Computed values

Formula  Space group  System  Method  Remark  Result
PdMnTe4  -  (010) surface slab, thickness ≈ 8 Å, indexed as {11-20} in the underlying hexagonal cell  GGA-PBEsol  doubtful  density of states within about 0.2 eV of the Fermi level 0.567 states/eV per atom; spin polarisation near the Fermi level 1.45 %
orthorhombic Pd2Se3(010) surface  #60  13.0 Å thick film  r²SCAN+SOC  -  density of states within about 0.2 eV of the Fermi level 0.572 states/eV per atom